DFT results

According to hybrid DFT (HSE06), a magnesium monovacancy neighboring a fluorine substitutional on oxygen (V_Mg–F_O) in MgO (charge +2, spin 3/2, about C2v symmetry, nucleus: Mg with 6 O at 2.00 to 2.25 Å, 2.25 Å from the atom with the most spin, mean of 2 alike) (remark: HSE06, which gave the structure, may spread the hole too far; the isotropic part lacks core polarization) has an isotropic part of the ²⁵Mg hyperfine tensor of 1.96 MHz and a b(²⁵Mg) = (A∥ − a)/2 of -0.26 MHz. According to rev-vdW-DF2//r2SCAN+rVV10, the etch step *Ga + *NH2 + HF(g) → *Ga-F + NH3(g) (HF turning NH2 into NH3; once the site has reacted with 1 HF) on slab of GaN(101̄0) with one NH₂ adsorbed at each top-layer Ga site and one H at each top-layer N site (supercell cross-section 0.99 nm²) (remark: not checked against measurements; a barrierless path may exist; a higher saddle may lie on the way; a lower path may exist; the saddle covers only a later part of the step; the saddle covers only part of the step; the saddle may be that of another motion) has an energy barrier for the back reaction from the adsorbed product complex of 1.20 eV. At the r2SCAN on r2SCAN+rVV10 geometries level, a C atom (in C8H21N2Si; bonded to 3 H and C; one of 6 alike) of reacted SiH2(NHtBu)2 (split into C8H21N2Si (on Mo) and H (on Mo)) on Mo(110) (clean surface) (surface coverage 0.65 nm⁻²) (remark: other products may be lower) shows a C Bader charge (ground state) of 0.00 e, a Bader charge on C in the core-hole state, including the charge of the hole of -1.12 e, an increase in the adsorbate's Bader electron population with the core hole (an overestimate of the charge transfer) of 0.48 and a CLS_max − CLS_min for C 1s over like atoms (initial state) of 0.26 eV. At the DFT-PBEsol level, the band of the antisymmetric C-H stretch of CH2 bonded to two C (mixed with the antisymmetric C-H stretch of CH2 bonded to C and Si; antisymmetric C-H stretch of CH3 bonded to C; one mode per cell) at the reacting site after the step O-H* + Si(nPr)Cl3 → O-Si(nPr)Cl2* + HCl on hydroxylated (0001) surface of α-Al₂O₃ at a bridging OH coverage of 15.3 nm⁻² (supercell cross-section 1.4 nm²) (remark: not checked against measurements; the product may have lower forms) shows an IR intensity per cell from the dynamic dipole normal to the surface of 4.6 km/mol.